[RPBE//r²SCAN+rVV10] α-cristobalite SiO2(101) slab terminated by 4.9 single Si–OH groups per nm² of surface, etch step (*O)SiF3 + HCl(g) + NH3(g) → *OH + NH3(g) + SiClF3(g) (HCl breaking the last Si-O back bond, with NH3 as the proton's relay; once the site has reacted with 2 HF), 1.63 nm² cell (remark: r2SCAN+rVV10 missed its lab check on barriers; a higher saddle may lie on the way; a proton is already shared or passed in the adsorbed state; the saddle covers only a later part of the step): activation energy Ea with respect to the adsorbed reactant state = 1.88 eV